{"formula": "3C-silicon carbide", "case": "substitutional Ru impurity at the Si site, defect conc. 1E20/cm³, charge 0", "xc": "r²SCAN + T-matrix and Boltzmann transport", "remark": "this method missed its lab check", "mean phonon-defect scattering rate at 2 THz (force-constant perturbation only) [ns⁻¹]": 0.033, "mean phonon-defect scattering rate at 3 THz (force-constant perturbation only) [ns⁻¹]": 0.19, "mean phonon-defect scattering rate at 4 THz (force-constant perturbation only) [ns⁻¹]": 0.76, "mean phonon-defect scattering rate at 6 THz (force-constant perturbation only) [ns⁻¹]": 12, "mean phonon-defect scattering rate at 8 THz (force-constant perturbation only) [ns⁻¹]": 130, "mean phonon-defect scattering rate at 12 THz (force-constant perturbation only) [ns⁻¹]": 51}
{"formula": "zincblende Ge0.5Si0.5", "sg": "F-43m", "case": "Fe at an interstitial site, ordered host lattice, charge-neutral defect with 2 unpaired electron spins, N_defect = 1 x 10^20 cm^-3", "xc": "HSE06 (partly with r²SCAN force constants) + T-matrix and Boltzmann transport", "remark": "the same calculation in r2SCAN missed its lab check; leaves out scattering by the defect's spin or reorientation; from a small supercell, whose images affect the defect strongly; the real, disordered material conducts heat much less well", "mean phonon-defect scattering rate at 0.5 THz (force-constant perturbation only) [ns⁻¹]": 0.0014, "mean phonon-defect scattering rate at 1 THz (force-constant perturbation only) [ns⁻¹]": 0.025, "mean phonon-defect scattering rate at 1.5 THz (force-constant perturbation only) [ns⁻¹]": 0.18, "mean phonon-defect scattering rate at 2 THz (force-constant perturbation only) [ns⁻¹]": 1.2, "mean phonon-defect scattering rate at 3 THz (force-constant perturbation only) [ns⁻¹]": 25, "mean phonon-defect scattering rate at 4 THz (force-constant perturbation only) [ns⁻¹]": 24}
{"formula": "α-aluminum oxide", "case": "H at an interstitial site, defect charge +1, concentration 1e20 cm⁻³, carrier-phonon scattering not included", "xc": "HSE06 (partly with r²SCAN force constants) + T-matrix and Boltzmann transport", "remark": "the same calculation in r2SCAN missed its lab check on dopants that give free carriers; the defect's scattering is probably a little low", "mean phonon-defect scattering rate at 2 THz (force-constant perturbation only) [ns⁻¹]": 0.18, "mean phonon-defect scattering rate at 3 THz (force-constant perturbation only) [ns⁻¹]": 1.0, "mean phonon-defect scattering rate at 4 THz (force-constant perturbation only) [ns⁻¹]": 4.0, "mean phonon-defect scattering rate at 6 THz (force-constant perturbation only) [ns⁻¹]": 39, "mean phonon-defect scattering rate at 8 THz (force-constant perturbation only) [ns⁻¹]": 58, "mean phonon-defect scattering rate at 12 THz (force-constant perturbation only) [ns⁻¹]": 93}